Crystal  Space group  Functional  Remark  Result  experiment
YPdRuO5  Pbam  HSE06  -  largest atomic magnetic moment 1.40 μ_B; magnetization 0.00 T; energy change from FM to the most stable non-FM ordering -48 meV per magnetic atom  -
CoCO3  R-3c  r²SCAN+U  -  largest atomic magnetic moment 2.64 μ_B; magnetization 0.00 T; energy change from FM to the most stable non-FM ordering -6 meV per magnetic atom  saturation magnetisation = 0.0603 T (in the basal plane, spontaneous weak ferromagnetic moment of canted antiferromagnet, not sublattice saturation)
ZnPtO2  P-6m2  r²SCAN  the magnetic order is undecided  largest atomic magnetic moment 0.23 μ_B; magnetization 0.00 T; absolute value of the spin polarization at EF 0.00 %; energy change from FM to the most stable non-FM ordering -4 meV per magnetic atom  -
ScZrN  P3m1  r²SCAN  -  largest atomic magnetic moment 0.11 μ_B; magnetization 0.06 T; absolute value of the spin polarization at EF 73 %  -
VMoCoAgZnSi  P-1  r²SCAN  -  largest atomic magnetic moment 1.63 μ_B; magnetization 0.00 T; absolute value of the spin polarization at EF 0.00 %; energy change from FM to the most stable non-FM ordering -12 meV per magnetic atom  -
Nd2CuTiO6  P21/c  r²SCAN  4f moments left out  largest atomic magnetic moment 0.67 μ_B; magnetization 0.00 T; energy change from FM to the most stable non-FM ordering -5 meV per magnetic atom  -
V2Se3  C2/m  r²SCAN+rVV10  the magnetic order is undecided  largest atomic magnetic moment 1.88 μ_B; magnetization 0.00 T; absolute value of the spin polarization at EF 0.00 %; energy change from FM to the most stable non-FM ordering -0.6 meV per magnetic atom  -
TaCoAs2  Pnma  r²SCAN+rVV10  -  largest atomic magnetic moment 0.98 μ_B; magnetization 0.00 T; absolute value of the spin polarization at EF 0.00 %; energy change from FM to the most stable non-FM ordering -17 meV per magnetic atom  -